First-principles data

AlIn2N4Sc (Cmmm, #65), at a pressure of 1.5 GPa
functional: r²SCAN
lowest zone-centre optic mode frequency (negative when imaginary): 93.00 cm^-1

CKN4Na3Si (Cm, #8)
functional: PET-OMat-S (machine-learned potential)
mean atomic volume: 16.6 Å³/atom